Calculated properties

Pd5Ag2Se (space group I4mm); r²SCAN; bulk modulus K 125 GPa
ordered Cd0.75Hg0.25Se (space group Pmm2, orthorhombic); PBEsol; formation enthalpy -0.47 eV/atom